tetragonal ordered Mg0.5Cd0.5Te (I-42d) | r2SCAN+rVV10 and r2SCAN (remark: signs depend on the cell's orientation) | piezoelectric coefficient d14 6.6 pC/N | piezoelectric coefficient d36 6.1 pC/N
triclinic MgAl2TeSe3 (P1) | r2SCAN+rVV10 and r2SCAN (remark: signs depend on the cell's orientation) | piezoelectric coefficient d31 -1.1 pC/N | piezoelectric coefficient d32 2.6 pC/N | piezoelectric coefficient d33 -1.6 pC/N | piezoelectric coefficient d34 0.7 pC/N | piezoelectric coefficient d35 -1.7 pC/N | piezoelectric coefficient d36 7.8 pC/N
rhombohedral SrBi3Fe3TiO12 (R3) | r2SCAN+U and HSE06 (remark: signs depend on the cell's orientation) | piezoelectric coefficient d11 2.9 pC/N | piezoelectric coefficient d14 4.6 pC/N | piezoelectric coefficient d15 -105 pC/N | piezoelectric coefficient d22 25.5 pC/N | piezoelectric coefficient d31 -3.9 pC/N | piezoelectric coefficient d33 -18.9 pC/N
triclinic Sr3LaMn2W2O12 (P1) | r2SCAN+U and HSE06 (remark: signs depend on the cell's orientation) | piezoelectric coefficient d31 -0.9 pC/N | piezoelectric coefficient d32 1.1 pC/N | piezoelectric coefficient d33 -0.2 pC/N | piezoelectric coefficient d34 -2.1 pC/N | piezoelectric coefficient d35 1.2 pC/N | piezoelectric coefficient d36 -1.0 pC/N